DFT results

When K2PbCl4 (space group C2/m, no. 12) (constrained to the Rb2PbCl4 lattice) is calculated with r2SCAN, the calculated smallest direct gap is 3.782 eV.

When LiBa4Bi3O12 (space group Im-3m, no. 229) is calculated with mBJ, the calculated smallest direct gap is 1.903 eV.

We ran HSE06 on ScAgS2 (space group P3m1, no. 156) and found that its calculated smallest direct gap is 3.067 eV, its shear modulus (Hill average) is 23.46 GPa, its Young's modulus (Hill average) is 63.39 GPa, its elastic constant C11 is 112.7 GPa, its elastic constant C12 is 44.53 GPa and its elastic constant C13 is 51.20 GPa.

When HfZrPtTe6 (space group Cm, no. 8) is calculated with HSE06, the calculated smallest direct gap is 0.476 eV.

When ordered Ba0.25Ca0.75O (space group Pm-3m, no. 221) is calculated with DD-r²SCANH, the calculated smallest direct gap is 4.902 eV.

When B8P6SbAs (space group Amm2, no. 38) (under uniaxial strain of -1.2% in the [001] direction) is calculated with PBEsol, the calculated smallest direct gap is 1.005 eV.

We ran PBEsol on In2Al5P3As4 (space group R3m, no. 160) and found that its calculated smallest direct gap is 0.959 eV.

When ZrTiS4 (space group P2/m) (-3% biaxial strain in the (100) plane) is calculated with M08-SO, the calculated smallest direct gap is 3.241 eV.